Calculated properties

At the r²SCAN level, 6H-silicon carbide (P63mc) (started as P63mc) shows a relative energy E_rel (reference: R3m structure) of -0.72 meV per atom.